Task: estimate the r²SCAN+rVV10 result for the reaction O-H* + MoCl5 → O-MoCl4* + HCl at a full inhibitor layer of aniline (bound by aniline + OH* → C6H6N* + H2O; 4.2 per nm²) on OH-terminated amorphous HfO2 (6.7 OH nm⁻²) (1.19 nm² periodic slab model) (remark: not checked against measurements; one patch of a glass that a learned potential made).
Answer: transition-state energy (relative to the separated reactants) 1.63 eV, shift of the transition-state energy by the inhibitor (inhibited less uninhibited surface, each at its best site) 3.57 eV, reaction energy (from the separated reactants to the adsorbed products) 0.13 eV and reaction energy (from the separated reactants to the separated products) 0.56 eV

Q: What does rev-vdW-DF2//r²SCAN+rVV10 give for the reaction O-H* + HfCl4 → O-HfCl3* + HCl at a full inhibitor layer of tris(dimethylamino)(methyl)silane (bound by SiMe(NMe2)3 + H* → SiC5H15N2* + C2H7N; 1.4 per nm²), less one molecule per cell, on OH-terminated amorphous SiO2 (4.1 OH nm⁻²) (1.45 nm² periodic slab model) (remark: not checked against measurements; one patch of a glass that a learned potential made; the slab has a lower form)?
A: The transition-state energy (relative to the separated reactants) is -0.60 eV, the activation barrier (from the adsorbed state) is 0.59 eV, the shift of the transition-state energy by the inhibitor (inhibited less uninhibited surface, each at its best site) is -0.13 eV, the reaction energy (from the separated reactants to the adsorbed products) is -0.94 eV and the reaction energy (from the separated reactants to the separated products) is -0.53 eV.

Q: What does r²SCAN on r²SCAN+rVV10 geometries give for the reaction Si-N + H2 → Si-H + H-N of one molecule with one Si-N bond in Si3N4 with an amorphous structure (one bond chosen as representative, 1.74 Å long, coordination 4 N at the attacked Si and 3 Si at the leaving N, angles to the bond at that N 109° and 130°) (remark: barely checked against measurements; a learned potential made the glass; probably about 0.2 eV too low, to judge by coupled cluster on molecules; the attacked bond doesn't fully break)?
A: The transition-state energy (relative to the free gas and the empty glass) is 2.31 eV and the activation barrier (from the molecule's lowest state beside the bond) is 1.51 eV.

Q: What does optB88-vdW//r²SCAN+rVV10 give for the reaction MoCl5 → MoCl4* + Cl* at a full inhibitor layer of trimethoxy(propyl)silane (bound by Si(nPr)(OMe)3 → SiC6H15O3* + ½ H2; 1.9 per nm²), less one molecule per cell, on bare Ru(0001) (1.57 nm² cell) (remark: not checked against measurements)?
A: The transition-state energy (relative to the separated reactants) is -5.28 eV, the activation barrier (from the adsorbed state) is 0.13 eV and the shift of the transition-state energy by the inhibitor (inhibited less uninhibited surface, each at its best site) is -0.32 eV.